LiSbSe2 (#47)
functional: r2SCAN+rVV10
remark: doubtful: it includes the strain energy of another functional's geometry
relative energy E_rel (reference: I41/amd ordering): 48.93 meV per atom